{"compound": "HfO2/SiO2 on strained Si0.75Ge0.25(001) lattice-matched in plane to Si", "system": "O atom (bonded to 2 Si at 1.60 to 1.64 Å with an angle of 143°; 5.0 Å from the defect's centre; 1.1 Å into the amorphous SiO2 from the Si0.75Ge0.25/SiO2 interface at the channel's upper face) at a Si vacancy with added 3 H (charge -1; 3.2 Å into the Si0.75Ge0.25 from the Si0.75Ge0.25/SiO2 interface at the channel's upper face) in a stack", "method": "PBEsol ΔSCF on HSE06 geometries", "remark": "atoms' shifts narrowly missed their lab check; one small model of the interface; the alloy is an ordered stand-in", "core-level O 1s binding-energy shift (relative to the mean line inside the amorphous SiO2 on the channel's upper face without the defect) [eV]": -0.70, "initial-state part of the O 1s shift (relative to the mean line inside the amorphous SiO2 on the channel's upper face without the defect) [eV]": -0.30, "final-state (screening) part of the O 1s shift (relative to the mean line inside the amorphous SiO2 on the channel's upper face without the defect) [eV]": -0.40}
{"compound": "V2AlC (vanadium aluminum carbide)", "space_group": "P63/mmc", "system": "chromium substitutional on vanadium", "method": "r²SCAN", "remark": "not checked against measurements", "solution energy (against bulk Cr and bulk V) [eV]": 1.00}
{"compound": "α-cristobalite SiO2(101) with 4.9 single silanols per nm²", "system": "reaction O-SnMe3* + NH3 → O-SnMe2(NH2)* + CH4 (co-reactant's ligand exchange; following O-H* + SnMe4 → O-SnMe3* + CH4; the grafted Sn is bonded to one O of the surface), 1.63 nm² cell", "method": "rev-vdW-DF2//r2SCAN+rVV10", "remark": "not checked against measurements", "adsorption energy before reaction (negative if bound) [eV]": -0.65, "reaction energy (from the separated reactants to the separated products) [eV]": -0.57, "reaction energy (from the separated reactants to the adsorbed products, before desorption) [eV]": -0.69, "desorption energy of the gaseous product [eV]": 0.12}
{"compound": "wurtzite-type AlN with calcium substituted on 16.7% and silicon on 16.7% of the cation sites", "system": "(0001)-oriented film at +3% epitaxial strain, biaxial, one Al32Ca8Si8N48 special quasirandom structure, uniform switching through the hexagonal layered (h-BN-type) phase", "method": "r2SCAN+rVV10", "remark": "this method missed its lab check; real films switch at far lower fields", "intrinsic coercive field from the path's steepest slope (forward) [MV/cm]": 31.0, "intrinsic coercive field from the path's steepest slope (backward) [MV/cm]": 31.2}
{"compound": "amorphous In-Ga-Zn oxide (In:Ga:Zn = 5:1:6)", "system": "Ga atom (bonded to 5 O; to 4 O without the defect; 2.53 Å from the defect) at interstitial H (charge -1; as a hydroxyl; nearest metals Ga at 2.4 Å, In at 2.5 Å, Ga at 2.5 Å, Zn at 2.6 Å and Zn at 2.6 Å)", "method": "r²SCAN", "remark": "such values missed their lab check; a learned potential made the glass; it may ionize in a larger cell; metals trap two of the electrons, and in HSE06 such forms are almost never as stable as charge +1; includes a lasting rearrangement of the glass", "quadrupole coupling C_Q of ⁷¹Ga [MHz]": -18.3, "field-gradient asymmetry η": 0.63}
{"compound": "ordered Hf0.5Zr0.5O2", "space_group": "Pc", "system": "interstitial hydrogen atom next to a gallium substitutional on hafnium, polar orthorhombic phase, Hf and Zr in alternate (001) planes, charge +1, spin 1/2, about C1 symmetry, nucleus: Zr with 7 O at 2.04 to 2.28 Å, 2.14 Å from the atom with the most spin", "method": "HSE06", "remark": "a lower, rearranged state exists; the isotropic part lacks core polarization", "axial ⁹¹Zr hyperfine coupling b (A∥ = a + 2b) [MHz]": -0.36}
{"compound": "near-interfacial C_i defect in the SiO2-on-4H-SiC(11-20) structure", "system": "1.3 Å into the amorphous SiO2 from interface 2, bonded to 1 C + 1 H + 1 O + 1 Si at charge +2, bonded to 1 O + 2 Si at charge -2", "method": "r²SCAN", "remark": "one site in one model; one charge is only metastable; the defect moves or rebonds away from this site; the same calculation in HSE06 missed its lab check", "transition level above valence band of 4H-SiC (+1/0) [eV]": -0.01}
{"compound": "ZrO2(-111) (monoclinic, hydroxylated, bridging OH at 4.5 nm⁻²)", "system": "N atom (bonded to 2 C and Si) of intact adsorbed SiH3(NiPr2), θ = 0.75 nm⁻²", "method": "HSE06 ΔSCF on r2SCAN+rVV10 geometries", "remark": "not checked against measurements; a bond of the surface opens", "core-level N 1s binding-energy shift (relative to N bonded to 2 C and Si in gaseous SiH3(NiPr2)) [eV]": -1.67}
{"compound": "V_O containing one H in amorphous In_3W_1Zn_2O_x", "system": "two H–In bonds (1.82 Å, 2.04 Å), first O neighbour of H at 2.85 Å, defect in the 0 charge state", "method": "r²SCAN", "remark": "a learned potential made the glass", "Bader charge of H [e]": -0.44}
{"compound": "NH on Al/Co-terminated CoAl(110) with 6.6 preadsorbed AlCl per nm²", "system": "in-plane cell area 0.91 nm²", "method": "optB88-vdW//rev-vdW-DF2", "remark": "the same calculation in rev-vdW-DF2 missed its lab check on clean surfaces", "formation energy (against NH3(g) and H2(g)) [eV]": -0.24, "change in adsorption energy from the clean surface (positive if weaker) [eV]": 0.31}
{"compound": "product complex of the gas-phase ligand exchange PtH(CH3)(cod) + BH3 → PtH2(cod) + BH2CH3", "system": "singlet; cod: 1,5-cyclooctadiene", "method": "ωB97X-D3(BJ)", "B-C distance (bond that the reaction forms) [Å]": 1.60, "B-C Mayer bond order (bond that the reaction forms)": 1.17}
{"compound": "amorphous Ga-Zn oxide (Ga:Zn = 1:2)", "system": "O atom (bonded to 4 Zn; 3.21 Å from the defect) at an O vacancy holding two H (charge +2; as one H on metal and a hydroxyl; the missing O was bonded to 1 Ga and 3 Zn; nearest metals Zn at 1.7 Å, Zn at 2.0 Å, Zn at 2.9 Å, Ga at 3.0 Å and Zn at 3.1 Å)", "method": "r²SCAN", "remark": "such values missed their lab check; a learned potential made the glass; includes a lasting rearrangement of the glass", "quadrupole coupling C_Q of ¹⁷O [MHz]": 2.83, "field-gradient asymmetry η": 0.73}